First-principles data

Compound, System, Method, Remark, Result
PtCoO2 on diamond(001), -, r2SCAN, -, interfacial energy 2.39 J/m2
GaN–a-Ba0.7La0.3O1.15 interface, -, r2SCAN, a learned potential made the glass, density of the dielectric 5.262 g/cm3; optical permittivity of the dielectric 3.659
F-43m LiZnN(110) on F-43m ZnTe(110), -, r2SCAN+rVV10, -, interfacial work of separation 0.89 J/m2; minimum distance across the interface d_min 1.93 Å; interfacial dipole -1.07 eV
interstitial oxygen segregated at the NiSi(212)/Si(001) interface, incorporated dose: 1.69x10^14 at/cm2, HSE06, another sort of site lies lower; the contact is strongly strained; an idealized interface; the same calculation in r2SCAN failed its lab check, energy of an interstitial in bulk Si relative to the main interface site 0.74 eV; E_rel of the interface interstitial vs. the main interface site 0.00 eV; energy change on moving from the main interface site to an interstitial site in the interior of NiSi 3.21 eV
R-3m Pt3Te4(0001) on I4/mcm Ba3SiO5(112), -, r2SCAN+rVV10, -, minimum distance across the interface d_min 3.38 Å; interfacial dipole 2.06 eV
F-43m InAs(110) on P-43m Cu3VS4(110), -, r2SCAN+rVV10, -, interfacial work of separation 0.72 J/m2; minimum distance across the interface d_min 2.29 Å; interfacial dipole -0.72 eV
InP(110) covered by Ag2F(01-11), -, r2SCAN+rVV10, -, minimum distance across the interface d_min 2.13 Å; interfacial dipole -0.11 eV
AlTc on a-ZrO2, -, r2SCAN, a learned potential made the glass, metal work function after separation from the dielectric 4.167 eV; unrelaxed Wad 2.584 J/m2
amorphous Mg0.6Lu0.4O1.2 on 4H-SiC, -, r2SCAN, a learned potential made the glass, density of the dielectric 6.086 g/cm3; optical permittivity of the dielectric 3.256
Fe3Si/4H-SiC(000-1) Schottky junction, -, r2SCAN with HSE06 band edges, this method failed its lab check, n-type SBH 1.28 eV; p-type SBH 1.85 eV
Nb3In/GaAs(001) Schottky junction, -, r2SCAN, -, interfacial energy 0.39 J/m2
Dy2O3(110) covered by VB(010), -, r2SCAN+rVV10, this method failed a lab check: work of separation, interfacial work of separation 1.95 J/m2